Calculated properties

Tl3CoCl6 [Cmc21] | r²SCAN+U+rVV10 | N(EF) 0.46 per eV per atom
Ba4LaTa3O12 [Im-3m] | r2SCAN | N(EF) 0.28 per eV per atom